Calculated properties

beta-cobalt(II) pyroarsenate in C2/m, no. 12, 15 GPa | DFT (r2SCAN) (remark: doubtful: the cells may be in different spin or electronic states, so their differences needn't come from the stated change; without LO-TO splitting) | highest Γ-point phonon frequency: 1067 cm⁻¹
ordered Hf0.5Ti0.5O2 in I-4m2, no. 119 | r2SCAN+D3(BJ)-ATM | minimum optical phonon frequency ω_min at the Γ point (imaginary modes negative): -122.2 cm⁻¹ | direction-averaged optical dielectric constant: 4.939 | long-wavelength refractive index n∞ averaged over polarisation directions: 2.222 | extraordinary minus ordinary refractive index: -0.123 [observed: Hf0.5Ti0.5O2 (orthorhombic, Pbcn): refractive index 2.08 (film, at 550 nm, as deposited, XPS Hf:Ti 0.48:0.52)]
Sr2Li2HfSe5 in C2/m, no. 12 | hybrid DFT (HSE06) | calculated min. direct gap: 1.879 eV | hole effective mass (harmonic mean over directions): 0.469 m_0
Zr2TiSn in P4/mmm | DFT (LDA) | atomic volume: 19.5 Å^3/atom